Simulation summary

Formula & Symmetry & System & Theory & Remark & Surface energy γ [J/m²] \\
\hline
V$_{2}$CP MAX phase(20$\bar{2}$1) surface & - & - & r2SCAN meta-GGA & - & 2.02 \\
RuN2 & Pnnm & (110) surface & r2SCAN meta-GGA & - & 1.38 \\
MgS$_{2}$(100) surface & No. 205 & - & r2SCAN meta-GGA & - & 0.48 \\
Hf8Sn7GeO32 & Fmmm & (211) surface & r2SCAN meta-GGA & - & 1.61 \\
Cu$_{2}$Sr$_{4}$O$_{7}$(110) surface & No. 65 & - & r2SCAN meta-GGA & - & 0.55 \\
molybdenum monoboride(10$\bar{1}$1) surface & No. 187 & - & r2SCAN meta-GGA & - & 1.74 \\
Nb$_{5}$N$_{6}$(10$\bar{1}$2) surface & No. 193 & - & r2SCAN meta-GGA & - & 1.98 \\
GaSc$_{7}$Ag$_{8}$Ba$_{16}$O$_{32}$(100) surface & No. 139 & - & r2SCAN meta-GGA & may be polar & 1.02 \\
Cr$_{4}$Al$_{3}$Mg$_{4}$SbS$_{16}$(100) surface & No. 10 & - & r2SCAN meta-GGA & may be polar & 0.77 \\
Pt$_{3}$Ru$_{2}$(103) surface & No. 139 & - & r2SCAN meta-GGA & - & 2.24 \\
Sn$_{3}$Sc$_{4}$(411) surface & No. 220 & - & DFT (PBEsol) & - & 1.36 \\
orthorhombic distrontium silicide(102) surface & - & - & r2SCAN meta-GGA & - & 0.69 \\